With r²SCAN+rVV10, we obtain for TiBr4 adsorbed on a full inhibitor layer of (dimethylamino)trimethylsilane (bound by SiMe3(NMe2) + H* → SiC3H9* + C2H7N; 2.8 per nm²), less one molecule per cell, on a-SiO2 (4.1 OH/nm²) (1.45 nm² surface unit cell) (remark: one patch of a glass that a learned potential made; the slab has a lower form) a shortest distance from the molecule's Br to the surface's Si of 3.62 Å, a height of the precursor's Ti above the undisturbed layer's top heavy atom of 0.7 Å and a net Bader charge of the adsorbed molecule of 0.03 e.